Calculated properties

PBEsol gives Au3InO6 (No. 2) (remark: doubtful: it relaxed to a cell whose proportions differ from the given one's by over 8%) a lowest zone-center optical phonon frequency (negative if imaginary) of 74.16 cm⁻¹, an ε∞ (isotropic average) of 7.622 and a mean long-wavelength refractive index of 2.761.
r²SCAN predicts that MnRhTe (F-43m) has a lowest zone-center optical phonon frequency (negative if imaginary) of 164.3 cm⁻¹.